Computed values

Calculations on calcium bisulfide in P-3m1 (orbitals: Ca H S) with r2SCAN+rVV10 yield a Ca s contribution to the monolayer conduction band minimum of 5 %, a Ca d character at the conduction band minimum of the free-standing monolayer of 68 %, a H s contribution to the monolayer conduction band minimum of 11 %, a S s contribution to the monolayer conduction band minimum of 2 % and a relative S-p weight at the conduction band edge of the isolated layer of 5 %.